Crystal	Space group	Case	Functional	Remark	Result
hexagonal Ta2Ti3Ge3	P63/mcm	C_i^0, relative to the pure elements, supercell of 32 atoms	DFT-LDA	doubtful: it includes the strain energy of another functional's geometry	E_form -2.26 eV
rutile-type IrO2	-	Lu_Ir, 1 out of 8	LDA+U	-	electronic density of states near the Fermi level (within about 0.4 eV) 0.505 states/eV per atom
(110) tetragonal CuWTa2 surface	P4/mmm	9.2 Å thin film	PET-OMat-S (machine-learned potential)	-	surface energy γ 2.47 J/m^2
monoclinic TiRbSe2	C2/c	-	SevenNet-0 (machine-learned potential)	without LO-TO splitting	highest optical phonon frequency at Γ 316 cm⁻¹
rhombohedral Al2Ti5N3	R-3m	Hf_Ti (site 2 of 3), 1 out of 20	HSE12	-	electronic density of states near the Fermi level (within about 0.4 eV) 0.319 states/eV per atom
TaMo2C	-	(11-20) film, about 8 Å thick (on the ordered crystal's own axes), with Cr for the outermost Mo	GGA-PBEsol	-	electronic density of states near the Fermi level (within about 0.2 eV) 0.751 states/eV per atom; spin polarization ratio near the Fermi energy 32.48 %; maximum local spin moment 1.702 Bohr magnetons
Hf3ZrS8	R-3m	sheet, 1 layer	rev-vdW-DF2	-	E_f -1.65 eV/atom
MoNiSi	Pnma	-	GGA-PBEsol	-	E_f -0.55 eV/atom
monoclinic V2MgCl6	C2/m	free-standing 2D crystal, 1-layer-thick film	HSE12	not the ground state	CBM effective mass 0.88 m0
orthorhombic NbHf3CN2	Imm2	V_C^0, relative to the pure elements, supercell of 35 atoms	r²SCAN	-	E_form 1.34 eV
triclinic Al3GaIn2Sb6	P1	V_Sb^0 (site 3 of 3), relative to the pure elements, supercell of 36 atoms	r²SCAN	doubtful	E_form 3.15 eV
(001) orthorhombic SnAg5Sc6 surface	Immm	7.2 Å thin film	GGA-PBEsol	-	electronic density of states near the Fermi level (within about 0.2 eV) 1.128 states/eV per atom